First-principles data

pristine TiN(100) against an amorphous HfO2 surface carrying 6.7 OH groups per nm², initial uptake of MoO2Cl2 after the inhibitor acetylacetone (enol) (100 Pa; a full layer wherever it stays), precursor at 10 Pa; transition-state theory on r2SCAN+rVV10 (no better than guessing on published processes) (remark: this method missed its lab check on sticking probabilities; first steps on ideal surfaces, not a film's selectivity; one patch of a glass that a learned potential made; the limits are for a further step that takes 1 s or no time; this approach missed its lab check on selectivity; uptake on HfO2 is rough); lower limit of lg(r_TiN(100)/r_HfO2) at 400 °C -4.5; upper limit of the base-10 logarithm of the uptake rate on TiN(100) relative to HfO2 at 400 °C -1.3